Simulation summary

Ti2RhAl2 (R3m); SevenNet-0 (machine-learned potential); formation energy per atom -0.45 eV per atom
Sr2CdSeO6 (Fm-3m); r²SCAN; formation energy per atom -1.94 eV per atom
W2V2S5Te3 (Pm); r²SCAN+D3(BJ); formation energy per atom -0.69 eV per atom
AuPd2CoSn2 (P3m1); HSE06; formation energy per atom -0.19 eV per atom
AuPF6 (Fm-3m); HSE06 (remark: doubtful: it includes the strain energy of another functional's geometry); formation energy per atom -2.12 eV per atom
Pb4SSe3 (Cmmm); PET-OMAD-S (machine-learned potential); formation energy per atom -0.53 eV per atom
NpRu2 (Fd-3m); PBEsol; formation energy per atom 0.15 eV per atom
GeSb2Se4 (I-4m2); PET-OMat-S (machine-learned potential); formation energy per atom -0.15 eV per atom
Al4N2PSb (Amm2); WC; formation energy per atom -0.60 eV per atom
NaAc2OsSe6 (Fm-3m); MS1; formation energy per atom -0.87 eV per atom
YSc4Ru5 (P4/mmm); vdW-DF2 (remark: doubtful: it includes the strain energy of another functional's geometry); formation energy per atom -0.57 eV per atom
hexagonal YSF; r²SCAN; formation energy per atom -3.34 eV per atom
Co3NiAl4 (Im-3m); RPA@PBEsol (remark: doubtful: it includes the strain energy of another functional's geometry); formation energy per atom -0.49 eV per atom
Pd2NiSn (P4/mmm); LDA; formation energy per atom -0.36 eV per atom
VWMnGe (F-43m); PBEsol (remark: not the ground state; doubtful); formation energy per atom 0.03 eV per atom
LuZrBi (P4/nmm); HSE06; formation energy per atom -0.62 eV per atom
FeS (P63/mmc); r²SCAN (remark: doubtful: a missing or small moment may come from starting with too little spin, or none); formation energy per atom -0.15 eV per atom [experiment: FeS (phase not stated): formation enthalpy = -95.1 kJ/mol (298 K)]
Pd6Mg2B (Fm-3m); MACE-MPA-0 (machine-learned potential); formation energy per atom -0.60 eV per atom
WSnS4 (Cm); vdW-DF3-opt2 (remark: doubtful: it includes the strain energy of another functional's geometry); formation energy per atom -0.45 eV per atom
BaAuRhP2 (I-4m2); HSE06 (remark: doubtful: it includes the strain energy of another functional's geometry); formation energy per atom -0.62 eV per atom
MnRu3Ga4 (P4/mmm); HSE06 (remark: doubtful); formation energy per atom -0.40 eV per atom
Al4SnSiTe2 (I-4); HSE06; formation energy per atom -0.19 eV per atom
Cs2IrCl4IBr (I4mm); BEEF-vdW (remark: doubtful: it includes the strain energy of another functional's geometry); formation energy per atom -1.26 eV per atom
Zn3Hg3S5Se (P1); HSE06 (remark: doubtful: it includes the strain energy of another functional's geometry); formation energy per atom -0.56 eV per atom